a Si dangling bond (backed by two Si and one O) with added F near the interface of HfO2/SiO2 on Si(001) (model 2), 0.6 Å into the Si from interface 4, the lower (001) face of Si against SiO2 by HSE06 hybrid DFT (remark: one site in one model; the site was built around H, so may be tight; a lower structure may be missing; not checked against measurements) → passivation reaction energy referenced to molecular F2 (EF at Si mid-gap, negative = exothermic) -5.41 eV, defect passivation energy with HF as the reactant and 1/2 H2 as the byproduct (Fermi energy at the center of the silicon bandgap, negative if exothermic) -2.50 eV
amorphous In-Ga oxide (In:Ga = 1:2), Ga atom (bonded to 4 O; 3.05 Å from the defect) at interstitial H (charge -1; as a hydroxyl; nearest metals Ga at 2.3 Å, Ga at 2.6 Å, Ga at 2.7 Å, In at 2.8 Å and Ga at 3.1 Å) by r2SCAN meta-GGA (remark: such values missed their lab check; a learned potential made the glass; metals trap two of the electrons, and in HSE06 such forms are almost never as stable as charge +1; includes a lasting rearrangement of the glass) → quadrupole interaction constant C_Q of the ⁷¹Ga nucleus -17.6 MHz, EFG asymmetry parameter η 0.28
dissociative ionization of gaseous MnBr(CO)4 to MnBr(CO)3⁺ + CO + 2e⁻ by electron impact by B2GP-PLYP-D3(BJ)//ωB97X-D3(BJ) (remark: not checked against measurements) → 0 K thermochemical threshold energy 8.96 eV
W(110) surface, no adsorbates or surface termination groups, reaction H2 → H* + H* (dissociative adsorption), 1.13 nm² cell by r2SCAN+rVV10 (remark: this method missed its lab check on barriers) → energy barrier measured from the adsorbed state 0.04 eV, relative energy of the transition state (zero = separated reactants) -0.53 eV, reverse barrier height Eb,rev 1.22 eV
wurtzite GaN [P63mc], Na on Ga's site, charge -1, spin 1/2, about Cs symmetry, nucleus: N with 3 Ga at 1.94 to 1.95 Å and 1 Na at 2.26 Å, with the most spin by HSE06 hybrid DFT → smallest-magnitude principal value of the ¹⁴N hyperfine tensor -9.70 MHz, principal component of A(¹⁴N) with the second-largest magnitude -9.75 MHz, ¹⁴N hyperfine A-tensor eigenvalue with the largest absolute value 102 MHz, core spin-polarisation contribution to the ¹⁴N Fermi contact term -37.8 MHz
interstitial H at the coincidence interface of tetragonal MoSi2(110) with TiN(001), one solute atom per 1.06 nm², matched at 6:12 surface cells, rotated by 1.7°, TiN strained by 2.7% and -3.8% by GGA-PBEsol (remark: not checked against measurements; an idealized interface, with no sites tried inside the TiN) → ground-state-site segregation energy from an interstitial site in bulk MoSi2 (negative if energetically favourable) -1.03 eV
SiH2(NHtBu)2 adsorbed on TiN(111), with a full layer of O in the places of the next N, and H on one O in three, coverage 0.62 per nm², intact by r2SCAN+rVV10 (remark: an idealized termination) → adsorbate net charge from Bader analysis 0.10 e, adsorbate-induced work-function shift, Δφ -0.15 eV
wurtzite-type GaN(0001) capacitor with Si-terminated NiSi2(111) electrodes at zero bias, 8 cation planes thick, fluorite-type NiSi2 strained to fit the film, abrupt single-domain model by LDA on r2SCAN+rVV10 geometries (remark: not checked against measurements; carriers spilled into the film in r2SCAN+rVV10, so barriers and fields reflect a pinned band edge, not the interface) → electric field in the film perpendicular to the interfaces (positive in the polarisation direction) 5.4 MV/cm
bare amorphous InGaZnO4 substrate, surface In atom (bonded to 3 O, and to Ru of the adsorbate; 0.7 Å below the adsorbate-free surface's top heavy atom) beside intact adsorbed RuCp2, coverage 0.86 per nm² by r2SCAN ΔSCF on r2SCAN+rVV10 geometries (remark: its lab check passed, but had no case like this; one small patch, and a learned potential made the glass; a bond of the surface opens) → In 3d5/2 core-level shift with respect to the substrate line -0.39 eV, initial-state contribution to the In 3d5/2 core-level shift relative to the substrate peak -0.19 eV, In 3d5/2 core-level shift from the substrate line (final-state part only) -0.20 eV
second transition state in the aqueous cleavage of the Si-Si bond of SiH2(OH)-SiH2BH3⁻ (a cluster model of boron-doped silicon) by HF, 3 further explicit waters, etchant at 1 mol/L, associative path; at this point: Si-Si breaks and H transfer by ωB97M-V/SMD//B3LYP-D4 → WBI of the Si–Si bond to the leaving group 0.38, partial charge on the central Si from IAO population analysis 1.26 e, charge of the departing Si atom in the intrinsic atomic orbital basis -0.03 e
isolated neutral Y–Zr diatomic system, lowest electronic state found, relative to the separate atoms by scalar-relativistic Hartree-Fock (remark: not checked against measurements) → interatomic potential at 0.7 Å 778.7 eV, interatomic potential at 0.8 Å 493.1 eV, interatomic potential at 0.9 Å 318.7 eV, interatomic potential at 1 Å 208.6 eV, interatomic potential at 1.1 Å 137.6 eV, interatomic potential at 1.2 Å 90.62 eV
orthorhombic Sn2CuBa [Cmcm, orthorhombic], r2SCAN structure, axes c < a < b by LAK + Boltzmann transport with a constant relaxation time (remark: the same calculation in r2SCAN missed its lab check on Hall coefficients for a constant mean free path; so anisotropic that a polycrystal's value can lie far from the mean) → weak-field ordinary Hall coefficient at 295 K with the magnetic field along the a axis 5.02 ×10⁻¹⁰ m³/C, low-field ordinary Hall constant at 295 K for a field applied along the b direction (positive if hole-like) 0.079 ×10⁻¹⁰ m³/C, initial slope dρ_H/dB of the ordinary Hall resistivity at 295 K for B ∥ c (negative if electron-like) -0.358 ×10⁻¹⁰ m³/C, ordinary Hall effect (OHE) coefficient averaged over orientations at 295 K (weak field, negative for electrons) 1.58 ×10⁻¹⁰ m³/C
gas-phase reaction InMe2I → InMeI + Me by ωB97M(2)//PBE0-D3(BJ) (remark: not checked against measurements) → bond dissociation energy at 298 K (as an enthalpy) 262.9 kJ/mol
pre-reactive complex in the gas-phase reaction of Al(CH3)3 with HN(CH3)2 forming Al(N(CH3)2)(CH3)2 and CH4, singlet by ωB97X-D3(BJ) → r(H–C) for the bond made in the reaction 3.11 Å, H-C Mayer bond order (bond formed by the reaction) 0.00
CH3CCH* ⟶ CH2CCH* + H* at the Si-terminated (011) facet of PtSi (lattice constants b < a < c) by rev-vdW-DF2 (remark: not checked against measurements) → surface reaction energy ΔE, each adsorbate in its own cell 0.36 eV
gaseous GaCl(NEtMe), name: chloro(ethylmethylamido)gallium by ωB97M-V without VV10//ωB97X-D3(BJ) (remark: not checked against measurements) → isotropic static electronic polarizability 14.1 Å3